DFT results

monoclinic IGZO [P2/m], gallium vacancy defect, Ga and Zn ordered in rows, charge -2, spin 1/2, about Cs symmetry, nucleus: Zn with 4 O at 1.95 to 2.01 Å, 1.97 Å from the atom with the most spin, mean of 2 alike by DD-PBE0 on HSE06 geometries (remark: this charge is never the stable one; a lower, rearranged state exists; the state is in doubt; the isotropic part lacks core polarization) → isotropic hyperfine coupling constant of ⁶⁷Zn -17.6 MHz, b(⁶⁷Zn) (hyperfine convention A∥ = a + 2b) -1.77 MHz
zinc oxide, oxygen vacancy defect adjacent to a zinc vacancy defect, charge +1, spin 1/2, about C1 symmetry, nucleus: Zn with 4 O at 1.93 to 2.00 Å, 2.0 Å from the atom with the most spin, the lower in isotropic coupling's size of 2 such by r²SCAN on HSE06 geometries (remark: the isotropic part lacks core polarization) → isotropic hyperfine coupling constant of ⁶⁷Zn -17.5 MHz, b(⁶⁷Zn) (hyperfine convention A∥ = a + 2b) -1.78 MHz